With PBEsol+DMFT, we obtain for a neutral Y-on-Al antisite (YAl) in Al3MnY3Ge2 (P-62m, #189) (27-atom simulation cell) (remark: not the ground state) a maximum long-time d-shell magnetic moment in the paramagnetic phase of 2.558 μ_B and a maximum short-time (τ = 0) d-shell moment of 2.950 μ_B.

Calculations on a neutral C vacancy in V3C2Si (P63/mmc) (48-atom cell) with r²SCAN yield a mean radial shift ⟨Δr⟩ of the defect's first neighbours (negative if inward) of 0.039 angstrom and a largest displacement of a host atom of 0.064 angstrom.

With r²SCAN, we obtain for Ga substituting for Ge in L12 Ni3Ge (Pm-3m) (12.5% Ga) a lattice parameter a of 3.535 angstrom, an average bond length at the dopant site (12 nearest neighbors) of 2.505 angstrom and a volumetric strain based on volume per atom of 0.028 %.

Calculations on Al4Ta2Zr (I4/mmm, #139) with PET-OMat-S (machine-learned potential) (remark: without LO-TO splitting) yield a highest-frequency Γ mode without LO–TO splitting of 411 cm^-1.